Simulation summary

Crystal & Symmetry & Case & Theory & Remark & Result \\
\hline
TaNbC (tantalum niobium carbide) & No. 156 & - & r2SCAN & - & a-axis lattice constant 3.123 angstrom; length of lattice vector c 4.963 angstrom \\
CaZrIr2Al intermetallic & No. 119 & - & MACE-MPA-0 (machine-learned potential) & - & elastic stiffness c44 22.27 GPa; isotropic Poisson ratio (VRH) 0.380; vL (polycrystal) 4.061 km/s; transverse acoustic velocity vT in polycrystalline form 1.784 km/s; elastic Debye temperature θD 219.5 K \\
Ca3La4 intermetallic & No. 139 & (101) surface, 11.1 Å thick layer & SOGGA & doubtful: it includes the strain energy of another functional's geometry & surface energy 0.79 J m-2 \\
Mg3TiNi4 intermetallic & No. 123 & (110) surface, 4.2 Å thick layer & r2SCAN & - & average distance from each atom to its closest neighbor 2.432 angstrom; distance between the top and bottom atomic planes of the slab 3.269 angstrom; smallest interatomic separation 2.313 angstrom \\
BaZrN2 (barium zirconium nitride) & - & film, in (100) orientation,, roughly 10 Å in thickness, outermost Ba sites occupied by Pb & r2SCAN & - & ionization energy 4.14 eV \\
TiMg2SiN4 & No. 31 & O_N defect (site 1 of 3), 1 out of 16 & HSE06 & - & a-axis lattice constant 6.401 angstrom; b 5.664 angstrom; length of lattice vector c 5.058 angstrom; average distance from the dopant site to its 4 nearest neighbors 1.991 angstrom; ΔV_atom/V_atom 0.411 % \\
CdSn4Se5 (cadmium tin selenide) & - & film, in (001) orientation,, roughly 15 Å in thickness, a {100} face of the cubic parent, outermost selenium substituted with tellurium & vdW-DF3-opt1 & - & electronic density of states near the Fermi level (within about 0.2 eV) 0.304 states/eV per atom \\
Ge3Si(001) surface & No. 11 & 13.0 Å slab, dangling bonds saturated with H & PBEsol & - & calculated band gap 0.43 eV \\